When a (010)-oriented surface of Cr2ZrTaO8 [Cmmm] (2 O termination above Cr2ZrTaO4) is calculated with r2SCAN, the outer atoms move out from slab middle (O) is 0.03 Å.
When the (010) surface of Ag2SnGeS4 [Pmn21] (ending in 2 S over 2 Ag) is calculated with r2SCAN, the outer atoms move out from slab middle (S) is 0.06 Å.
When a (011)-oriented surface of Na2TeO3 [P21/c] (O termination above Te) is calculated with r2SCAN, the outer atoms move out from slab middle (O) is -0.11 Å.
When the (110) surface of LuAsO4 [I41/amd] (ending in 2 O over LuAs) is calculated with r2SCAN, the outer atoms move out from slab middle (O) is 0.06 Å.